Computed values

Cu$_{2}$ZnSiTe$_{2}$Se$_{2}$ (C2, No. 5) | DD-r2SCANH with spin-orbit coupling | computed band-gap energy: 1.25 eV
Ca$_{3}$FeO$_{6}$ (R-3, No. 148) | r2SCANh | computed band-gap energy: 0.00 eV
CuAlTeSe (I2$_{1}$2$_{1}$2$_{1}$, No. 24) | DD-r2SCANH with spin-orbit coupling | computed band-gap energy: 1.86 eV
Co4Pt (I4/m) | r²SCAN | computed band-gap energy: 0.00 eV
MoBr2Cl2 (Immm) | HSE06 | computed band-gap energy: 0.76 eV
CdGaSbS (R3m, No. 160) | r²SCAN | computed band-gap energy: 0.24 eV
MgAlON (Pca2$_{1}$, No. 29) | HSE06 | computed band-gap energy: 4.33 eV
Bi2CoFeO6 (Cm) | HSE06 | computed band-gap energy: 2.84 eV